DFT results

## the gas-phase dissociation SMe⁺ → CH3 + S⁺, parent molecule: methanethiyl radical
ωB97M-V//ωB97X-D3(BJ) results
remark: not checked against measurements
0 K dissociation energy: 4.37 eV

## tungsten disilicide in I4/mmm, cleavage along the (110) plane, C11b, W–Si/W–Si cleavage, interplanar distance 2.27 Å at the cut
DFT-r2SCAN results
unrelaxed E$_{sep}$ (opening δ = 0.15 Å): 0.178 J m-2
unrelaxed E$_{sep}$ (opening δ = 0.3 Å): 0.600 J m-2
unrelaxed E$_{sep}$ (opening δ = 0.45 Å): 1.143 J m-2
unrelaxed E$_{sep}$ (opening δ = 0.54 Å): 1.491 J m-2
unrelaxed E$_{sep}$ (opening δ = 0.6 Å): 1.724 J m-2
unrelaxed E$_{sep}$ (opening δ = 0.8 Å): 2.469 J m-2

## fluorinated (10-10) facet of wurtzite-phase ZnO carrying 11.9 F per square nanometre, reaction Zn* + 2 F* + 2 H2(g) → Zn vacancy + ZnH2(g) + 2 HF(g) at a top Zn atom (originally bonded to 4 F and 1 O), 1.34 nm² supercell
rev-vdW-DF2//r2SCAN+rVV10 results
remark: r2SCAN+rVV10 missed its lab check on which materials etch; the surface is metastable, as it has a lower form
energy of the overall reaction per atom removed: 3.20 eV

## alpha-Al2O3 in R-3c, interstitial O, charge -1, spin 1/2, about C2 symmetry, nucleus: Al with 6 O at 1.86 to 1.99 Å, 2.78 Å from the atom with the most spin, mean of 2 alike
PBEsol on HSE06 geometries results
remark: this charge is never the stable one; the isotropic part lacks core polarization
isotropic ²⁷Al HFCC: -0.56 MHz
²⁷Al anisotropic hyperfine constant b (A∥ = a + 2b): 0.52 MHz

## RuO/Ru(10-11)
r2SCAN+rVV10//rev-vdW-DF2 results
remark: the same calculation in rev-vdW-DF2 missed its lab check
E$_{f}$ [reference phases: Ru(s), H$_{2}$O(g), H$_{2}$(g)]: 0.34 eV

## Si(100)-(2×1):H with one H per dimer atom, reaction Si-H* + Ru(cymene)(chd) → Si-Ru(chd)(cymene·H)* (Ru(cymene)(chd) = (1,3-cyclohexadiene)(p-cymene)ruthenium), 1.18 nm² supercell, gas pressure 10 Pa
transition-state theory on rev-vdW-DF2//r2SCAN+rVV10 results
remark: this method missed its lab check on sticking probabilities; a higher saddle may lie on the way; a lower path may exist; crowded by its periodic images; the product can fall back, so it assumes a further step that takes 1 s; the product is barely a minimum; with estimated vibrations
log10(net TOF / s⁻¹) at 150 °C, without competing reactions: -17.8
log10(net TOF / s⁻¹) at 250 °C, without competing reactions: -17.2
log10(net TOF / s⁻¹) at 350 °C, without competing reactions: -16.7
log10(net TOF / s⁻¹) at 450 °C, without competing reactions: -16.4

## gaseous TaCl4(NSi2H6), name: tetrachloro(disilylamido)tantalum
binary-encounter-Bethe (BEB) theory on Hartree-Fock orbitals with an ωB97M-V threshold results
remark: not checked against measurements; Hartree-Fock's electronic state may differ from DFT's
peak electron-impact TICS: 24.9 Å²
E(σ$_{max}$) for electron-impact ionization: 70 eV

## dried a-SiO$_{2}$ substrate with strained Si exposed at the surface and free OH at 1.4 groups/nm², reaction [C4H9S]* + HfCl4 → Cl* + [C4H9S]HfCl3 at a full inhibitor layer of butanethiol (bound by BuSH → C4H9S* + H*; 0.7 per nm²), 1.45 nm² supercell, gas pressure 10 Pa
transition-state theory on rev-vdW-DF2//r2SCAN+rVV10 results
remark: not checked against measurements; one patch of a glass that a learned potential made; the slab has a lower form; with estimated vibrations
log10 k$_{fwd}$ (k$_{fwd}$ in s⁻¹, adsorbed reactant) at 250 °C: -1.1

## one Bi atom on free-standing monolayer 1H-MoSe2 with one Mo vacancy, where it lands
r2SCAN+rVV10 results
remark: this method missed its lab check
vertical distance from the sheet midplane: 2.83 Å

## 1.56 at.% Al-substituted Si (Fd-3m, impurity density 7.7×10²⁰ cm⁻³), regularly spaced neutral dopants, constrained to the pristine r2SCAN cell, no SO coupling
DFT-r2SCAN results
remark: the same calculation in HSE06 missed its lab check
calculated bandgap shift upon doping, measured between the host-like band edges: -0.068 eV

## amorphous Ga2O3, Ga atom (neighbours O at 1.82, 1.84, 1.89 and 2.02 Å; nearest metal Ga at 2.77 Å; 2.45 Å from the defect) at an O vacancy (charge +2; the missing O was bonded to 3 Ga; nearest metals Ga at 2.4 Å, Ga at 2.4 Å, Ga at 3.0 Å, Ga at 3.2 Å and Ga at 3.5 Å)
LAK on r2SCAN geometries results
remark: such values missed their lab check; a learned potential made the glass; includes a lasting rearrangement of the glass
C_Q (e²qQ/h) of ⁷¹Ga: 48.6 MHz
EFG asymmetry parameter η: 0.50

## diamond-cubic germanium in Fd-3m, O$_{\mathrm{Ge}}$, at the measured lattice, charge -2, atom: Ge with 1 O at 1.83 Å and 3 Ge at 2.44 to 2.56 Å, 1.8 Å from the defect
r2SCAN ΔSCF results
remark: such values missed their lab check; one k-point can split like atoms by about 0.3 eV; it made Ge-O's shifts about four times too small
ΔE$_{B}$(Ge 2p) relative to the perfect crystal: 0.15 eV

## freestanding (110)-oriented film of rocksalt MgO (Fm-3m, 10 cation layers thick), (2×2) cell, 3 H$_{2}$O(ads)/50 Å² on each side
r2SCAN+rVV10 results
remark: not checked against measurements; sensitive to the arrangement of H
distance between cation planes 7 and 8, counting from the side with the higher vacuum potential: 1.489 Å
distance between cation planes 8 and 9, counting from the side with the higher vacuum potential: 1.465 Å
distance between cation planes 9 and 10, counting from the side with the higher vacuum potential: 1.524 Å

## the reaction C2H4* → CH2CH* + H* on Si-terminated TaSi2(10-12)
rev-vdW-DF2 results
remark: not checked against measurements
reaction energy at infinite separation of the adsorbed species: -0.10 eV

## [Fe(C$_{2}$HO$_{4}$)(H$_{2}$O)$_{5}$]²⁺ = [Fe(C$_{2}$O$_{4}$)(H$_{2}$O)$_{4}$]⁺ + H$_{2}$O + H⁺ (aqueous), ligand, in any protonation state: oxalate
ωB97M-V/C-PCM//B3LYP-D4 with no outer waters and a literature proton hydration energy results
remark: the same calculation in ωB97M-V/SMD missed its lab check
pK_a at 25 °C: -13.9

## (O$_{2}$)_i in a-InGaZnO$_{4}$ (3 K/ps quench), at a void-edge site hosting molecular O$_{2}$ (S = 1) at q = 0, neither O coordinated to a metal
DFT-r2SCAN results
remark: a learned potential made the glass; not checked against measurements, and a related check on crystals missed; one site in one model
effective two-electron correlation energy (U_eff): -0.25 eV

## beta-silicon nitride, O$_{\mathrm{i}}$-O$_{\mathrm{i}}$ complex, charge 0, C1 symmetry, atom: the defect's O with the shorter distance to its nearest Si, with 2 Si as neighbours
DFT-r2SCAN results
remark: further local modes may be missing
largest principal self-force constant with all other atoms frozen: 42.1 eV/Å²
intermediate principal value of the onsite force-constant tensor Φ$_{ii}$ (all other atoms clamped): 14.6 eV/Å²
self-force constant along the softest principal axis with the rest of the lattice frozen: 11.6 eV/Å²

## w-GaN:Sc with Sc at 66.7% of cation sites, zero external stress, random alloy modelled by one Sc$_{32}$Ga$_{16}$N$_{48}$ SQS, no domain walls
DFT-HSE06 results
remark: not checked against measurements
elastic modulus C11: 264 GPa
elastic modulus C12: 174 GPa
elastic modulus C13: 121 GPa
elastic modulus C33: 148 GPa
elastic modulus C44: 124 GPa

## gas-phase reaction CH3CH(CH3)NC(CH3)NC(CH3)CH3 → CH3C(CH3)NC(CH3)N + CH3CHCH3
optB88-vdW//PBE0-D3(BJ) results
remark: not checked against measurements
reaction enthalpy at 298 K: 304.9 kJ mol⁻¹

## clean Cu(111) surface, C atom (in CO; bonded to O, and to 3 Cu of the surface) of reacted COS (split into CO (on Cu) and S (on Cu)), adsorbed at an areal density of 1.14/nm²
PBEsol ΔSCF on r2SCAN+rVV10 geometries results
remark: not checked against measurements; other products may be lower
ΔBE(C 1s) vs. C bonded to O and S in COS(g), bare-surface work function added: -4.51 eV

## gas-phase reaction Hf(OMe)3(OiPr) → HfH(OMe)3 + Me2CO
PBE0-D3(BJ) results
remark: not checked against measurements
reaction enthalpy at 298 K: 211.5 kJ mol⁻¹
entropy of reaction at 298 K and 1 bar: 167 J/(mol K)

## gas-phase reaction HfCl2 → HfCl + Cl
ωB97M(2)//PBE0-D3(BJ) results
remark: not checked against measurements; spin-orbit coupling is treated only roughly
bond-breaking enthalpy at 298 K: 521.2 kJ mol⁻¹

## aqueous conversion of [Ni(C2H3O2)2(H2O)3] (distorted octahedral, triplet, ligand bound by 3 carboxyl O) to [Ni(C2H3O2)2(H2O)2] (octahedral, triplet, ligand bound by 4 carboxyl O), balanced by liquid water; ligand, in any protonation state: acetate
PBE0-D3(BJ)/SMD//B3LYP-D4 with no outer waters results
remark: not checked against measurements
standard free energy change ΔG° at 25 °C: 4.1 kJ mol⁻¹

## an α-In2Se3-type monolayer of Ga2Se3, at -4% biaxial strain, in a form with sixfold metals and the middle anion moved along a lattice vector, on the polar form's lattice
r2SCAN+rVV10 results
remark: not checked against measurements
ΔE$_{tot}$ w.r.t. the polar polymorph: 102.61 meV per 5-atom cell